| Compound | Case | Theory | Result |
|---|---|---|---|
| intermediate in the aqueous oxidation of the Si-Si bond of SiF3-SiH2BH3⁻ (a cluster model of boron-doped silicon) by H2O2 | 3 further explicit waters, etchant at 1 mol/L, multistep oxidation; at this point: adduct | B3LYP-D4/C-PCM | distance between the central Si and the leaving Si 2.359 angstrom; length of the new Si-O bond 1.873 angstrom; entering group–reaction centre–leaving group bond angle 95 degrees |
| second intermediate in the aqueous cleavage of the Si-Si bond of SiH(OH)-Si on an edge of a ten-atom cage cut from silicon and capped with H, as on a (100) face (a cluster model of silicon) by F⁻ with NH4⁺ | 3 further explicit waters, etchant at 1 mol/L, its parts already together, associative path; at this point: with the bond broken and a new group on the center | B3LYP-D4/C-PCM | distance between the central Si and the leaving Si 4.167 angstrom; length of the new Si-F bond 1.636 angstrom; entering group–reaction centre–leaving group bond angle 99 degrees |